Simulation summary

| formula | symmetry | case | theory | remark | result |
|---|---|---|---|---|---|
| A15 Nb3Ge | - | Co_Ge, sublattice concentration 1/8 | PBEsol | - | density of states within about 0.4 eV of the Fermi level 1.053 states/eV per atom |
| SnAu3La3Mg2 | Amm2 | - | r2SCAN | - | density of states within about 0.4 eV of the Fermi level 0.602 states/eV per atom |
| Sc2GeTe | R-3m | neutral O_i, 28 atoms per supercell | LDA | - | density of states within about 0.4 eV of the Fermi level 0.263 states/eV per atom |
| MoNb3 | Fm-3m | - | MS-B86bl | - | density of states within about 0.4 eV of the Fermi level 1.107 states/eV per atom |
| Bi4CuCdS8 | C2/m | - | PBEsol | - | density of states within about 0.4 eV of the Fermi level 0.314 states/eV per atom |
| Al2NbTi | I-4m2 | Si_Al (site 1 of 2), sublattice concentration 1/18 | LDA | - | density of states within about 0.4 eV of the Fermi level 0.677 states/eV per atom |
| ordered ScSe0.25S0.75 | Pm-3m | - | r2SCAN | - | density of states within about 0.4 eV of the Fermi level 0.569 states/eV per atom |
| Nb2Ta3TiC3 | P3m1 | neutral Nb_Ta (site 3 of 3), 36 atoms per supercell | MS-PBEl | - | density of states within about 0.4 eV of the Fermi level 0.496 states/eV per atom |
| Ti4GeSi | P4/mcc | - | r2SCAN | - | density of states within about 0.4 eV of the Fermi level 0.556 states/eV per atom |
| SrMgAlSn2 | I-4m2 | neutral N interstitial, 45-atom cell | r2SCAN+D3(BJ)+SOC | - | density of states within about 0.4 eV of the Fermi level 0.322 states/eV per atom |
| VMoS3Se | Pmm2 | - | HSE03 | - | density of states within about 0.4 eV of the Fermi level 0.391 states/eV per atom |
| rock-salt ScSe | - | - | PBEsol | - | density of states within about 0.4 eV of the Fermi level 0.617 states/eV per atom |
| Fe9PtNi2 | P4/mmm | - | r2SCAN | - | density of states within about 0.4 eV of the Fermi level 0.674 states/eV per atom; spin polarisation near the Fermi level -61.29 %; largest spin moment on one atom 2.970 μB |
| Ni4IrLa2Sb3 | P-4m2 | Sn_Sb (4-fold site), x_Sn = 8.33% | PBEsol | - | density of states within about 0.4 eV of the Fermi level 0.878 states/eV per atom |
| Sc3ZrSn2N2 | P3m1 | - | HSEsol | - | density of states within about 0.4 eV of the Fermi level 0.323 states/eV per atom |
| Ni3BaGe2 | P6_3/mmc | Ga_Ge, sublattice concentration 1/12 | PBEsol | - | density of states within about 0.4 eV of the Fermi level 0.651 states/eV per atom |
| Al4Co6Rh3Ag3 | Cm | - | HSEsol | - | density of states within about 0.4 eV of the Fermi level 0.254 states/eV per atom; spin polarisation near the Fermi level -9.26 %; largest spin moment on one atom 2.208 μB |
| W2C3 | Imm2 | - | revTPSS | - | density of states within about 0.4 eV of the Fermi level 0.359 states/eV per atom |
| Pt5CdSi | P4/mmm | - | rMS-RPBEl | - | density of states within about 0.4 eV of the Fermi level 0.638 states/eV per atom |
| Pt2SbSe3 | P-3 | - | r2SCAN | - | density of states within about 0.4 eV of the Fermi level 0.372 states/eV per atom |
| Sc3ZnO | P63/m | - | r2SCAN | - | density of states within about 0.4 eV of the Fermi level 0.776 states/eV per atom |
| CoMn2Cr | P4/mmm | neutral Mn_Co, 32 atoms per supercell | r2SCAN | doubtful | density of states within about 0.4 eV of the Fermi level 0.299 states/eV per atom; spin polarisation near the Fermi level 54.50 %; net spin moment of the cell 44.02 μB; largest spin moment on one atom 3.798 μB |
| Nb5B2P | I4/mcm | Se_P, x_Se = 12.5% | r2SCAN | - | density of states within about 0.4 eV of the Fermi level 0.271 states/eV per atom |
| Nb5WC3 | P3m1 | - | rVV10 | - | density of states within about 0.4 eV of the Fermi level 0.442 states/eV per atom |